wurtzite AlN with 6.25% Zn and 2.08% W on the cation sublattice, cell relaxed to zero stress, single Al₄₄Zn₃WN₄₈ SQS, all units switched together via the layered hexagonal phase by r2SCAN+rVV10 (remark: not checked against measurements) => switching barrier 207.7 meV per formula unit, energy of the reversed state relative to the start, with the dopants left in place -5.7 meV per formula unit, spontaneous polarization (half the charge switched along c) 133.2 μC/cm²